We ran PBEsol on Fe6Pd3PtNi4 (P1) and found that its ρ_calc is 10.55 g/cm^3, its mean distance to the closest neighbouring atom is 2.517 Å, its cell length a is 4.509 Å, its unit-cell edge length b is 6.759 Å, its unit-cell edge length c is 6.841 Å and its mean interatomic distance between platinum and its 12 nearest neighbouring atoms is 2.591 Å. When Rb4Al3InBi4H4 (P3m1) is calculated with HSE06, the ρ_calc is 4.913 g/cm^3, the mean distance to the closest neighbouring atom is 2.244 Å, the cell length a is 9.135 Å, the unit-cell edge length c is 6.444 Å, the mean nearest-neighbour (NN) separation for indium is 1.836 Å and the mean nearest-neighbour (NN) separation for aluminum is 1.652 Å. When Ir4Cu3Ni (Fmm2) is calculated with r2SCAN, the ρ_calc is 16.21 g/cm^3, the mean distance to the closest neighbouring atom is 2.599 Å, the cell length a is 5.354 Å, the unit-cell edge length b is 8.676 Å, the unit-cell edge length c is 8.981 Å and the mean interatomic distance between nickel and its 12 nearest neighbouring atoms is 2.638 Å. When Ta3V2Ni (Cmmm) is calculated with r2SCAN, the ρ_calc is 12.81 g/cm^3, the mean distance to the closest neighbouring atom is 2.650 Å, the cell length a is 4.505 Å, the unit-cell edge length b is 12.82 Å, the unit-cell edge length c is 3.155 Å and the mean interatomic distance between vanadium and its 8 nearest neighbouring atoms is 2.702 Å. We ran r2SCAN on In2CuGa (P4/mmm) and found that its ρ_calc is 7.698 g/cm^3, its mean distance to the closest neighbouring atom is 2.985 Å, its mean interatomic distance between indium and its 12 nearest neighbouring atoms is 3.030 Å and its mean interatomic distance between copper and its 12 nearest neighbouring atoms is 3.030 Å. We ran r2SCAN on Y2LuScS6 (C2/m) and found that its ρ_calc is 4.557 g/cm^3, its mean distance to the closest neighbouring atom is 2.619 Å, its cell length a is 12.23 Å, its unit-cell edge length b is 3.739 Å, its unit-cell edge length c is 9.415 Å and its angle between the a and c axes of the conventional cell is 92.78 degrees. We ran r2SCAN on TiV3Ru2Si4 (Amm2) and found that its ρ_calc is 6.308 g/cm^3, its mean distance to the closest neighbouring atom is 2.418 Å, its cell length a is 3.620 Å, its unit-cell edge length b is 8.588 Å, its unit-cell edge length c is 8.724 Å and its mean interatomic distance between titanium and its 15 nearest neighbouring atoms is 2.867 Å. When Nb4Ag3AuIn4 (Imm2) is calculated with r2SCAN, the ρ_calc is 9.930 g/cm^3, the mean distance to the closest neighbouring atom is 2.777 Å, the cell length a is 4.662 Å, the unit-cell edge length b is 12.00 Å, the unit-cell edge length c is 8.082 Å and the mean interatomic distance between gold and its 11 nearest neighbouring atoms is 2.966 Å. When Sc2Sb2Se3S3 (Pm) is calculated with HSE06+D3, the ρ_calc is 4.407 g/cm^3, the mean distance to the closest neighbouring atom is 2.588 Å, the cell length a is 6.880 Å, the unit-cell edge length b is 3.807 Å, the unit-cell edge length c is 9.589 Å and the angle between the a and c axes of the conventional cell is 90.93 degrees. When BaIrSO (P21/m) is calculated with r2SCAN, the ρ_calc is 7.542 g/cm^3, the mean distance to the closest neighbouring atom is 2.278 Å, the cell length a is 5.419 Å, the unit-cell edge length b is 5.484 Å, the unit-cell edge length c is 6.180 Å and the angle between the a and c axes of the conventional cell is 115.1 degrees. We ran HSE06 on Tl4ZnHgSn2S8 (P2) and found that its ρ_calc is 5.741 g/cm^3, its mean distance to the closest neighbouring atom is 2.594 Å, its cell length a is 7.100 Å, its unit-cell edge length b is 8.961 Å, its unit-cell edge length c is 7.197 Å and its angle between the a and c axes of the conventional cell is 94.90 degrees. When Bi2YInO6 (Pc) is calculated with r2SCAN, the ρ_calc is 8.062 g/cm^3, the mean distance to the closest neighbouring atom is 2.190 Å, the cell length a is 5.702 Å, the unit-cell edge length b is 6.088 Å, the unit-cell edge length c is 10.17 Å and the angle between the a and c axes of the conventional cell is 123.1 degrees. When Mn2Ni10Al3Ga (Amm2) is calculated with PBEsol, the ρ_calc is 7.789 g/cm^3, the mean distance to the closest neighbouring atom is 2.455 Å, the cell length a is 5.279 Å, the unit-cell edge length b is 5.280 Å, the unit-cell edge length c is 12.97 Å and the mean interatomic distance between gallium and its 12 nearest neighbouring atoms is 2.519 Å. We ran PBEsol on Y2CoIn2 (C2/m) and found that its ρ_calc is 6.859 g/cm^3, its mean distance to the closest neighbouring atom is 2.689 Å, its cell length a is 11.53 Å, its unit-cell edge length b is 3.637 Å, its unit-cell edge length c is 11.49 Å and its angle between the a and c axes of the conventional cell is 110.3 degrees. We ran HSE06 on MgBeCd4Zn2Te8 (Cm) and found that its ρ_calc is 5.341 g/cm^3, its mean distance to the closest neighbouring atom is 2.674 Å, its cell length a is 30.42 Å, its unit-cell edge length b is 4.451 Å, its unit-cell edge length c is 7.761 Å and its angle between the a and c axes of the conventional cell is 104.7 degrees. We ran r2SCAN on HfZr2Pt3Al3 (Amm2) and found that its ρ_calc is 10.78 g/cm^3 and its mean interatomic distance between zirconium and its 11 nearest neighbouring atoms is 2.995 Å. When IrRh2Co2Ni3 (Fmmm) is calculated with r2SCAN, the ρ_calc is 11.74 g/cm^3, the mean distance to the closest neighbouring atom is 2.559 Å, the cell length a is 7.028 Å, the unit-cell edge length b is 7.442 Å, the unit-cell edge length c is 7.483 Å and the mean interatomic distance between nickel and its 12 nearest neighbouring atoms is 2.588 Å. When La2YP2 (P4/mbm) is calculated with r2SCAN, the ρ_calc is 5.531 g/cm^3, the mean distance to the closest neighbouring atom is 2.958 Å, the cell length a is 7.890 Å, the unit-cell edge length c is 4.134 Å and the mean interatomic distance between phosphorus and its 9 nearest neighbouring atoms is 3.141 Å. We ran PBEsol on MnCo5Ni4 (Pmmm) (remark: doubtful) and found that its ρ_calc is 9.378 g/cm^3, its mean distance to the closest neighbouring atom is 2.423 Å, its cell length a is 2.429 Å, its unit-cell edge length b is 3.499 Å, its unit-cell edge length c is 12.17 Å and its mean interatomic distance between cobalt and its 12 nearest neighbouring atoms is 2.446 Å. When ScIn3Al3N7 (Cm) is calculated with r2SCAN, the ρ_calc is 5.187 g/cm^3, the mean distance to the closest neighbouring atom is 1.958 Å, the cell length a is 11.15 Å, the unit-cell edge length b is 3.310 Å, the unit-cell edge length c is 9.902 Å and the angle between the a and c axes of the conventional cell is 95.20 degrees. When Sr4CdInAg8Ga6 (I-42m) is calculated with r2SCAN, the ρ_calc is 6.819 g/cm^3, the mean distance to the closest neighbouring atom is 2.803 Å, the cell length a is 6.377 Å, the unit-cell edge length c is 22.26 Å, the mean interatomic distance between indium and its 4 nearest neighbouring atoms is 2.773 Å and the mean interatomic distance between cadmium and its 4 nearest neighbouring atoms is 2.778 Å. We ran r2SCAN on FeCoPt6Cu8 (P-1) and found that its ρ_calc is 14.08 g/cm^3, its mean distance to the closest neighbouring atom is 2.607 Å, its cell length a is 5.334 Å, its unit-cell edge length b is 5.335 Å, its unit-cell edge length c is 8.655 Å and its mean interatomic distance between cobalt and its 12 nearest neighbouring atoms is 2.634 Å. When Ba2Lu2CuAgS6 (Amm2) is calculated with PBEsol, the ρ_calc is 6.141 g/cm^3, the mean distance to the closest neighbouring atom is 2.550 Å, the cell length a is 10.01 Å, the unit-cell edge length b is 3.973 Å, the unit-cell edge length c is 13.44 Å and the mean interatomic distance between copper and its 4 nearest neighbouring atoms is 2.339 Å. We ran r2SCAN on Mn3ReAl2 (Amm2) and found that its ρ_calc is 9.255 g/cm^3, its mean distance to the closest neighbouring atom is 2.447 Å, its cell length a is 4.007 Å, its unit-cell edge length b is 4.007 Å, its unit-cell edge length c is 9.051 Å and its mean interatomic distance between manganese and its 8 nearest neighbouring atoms is 2.481 Å.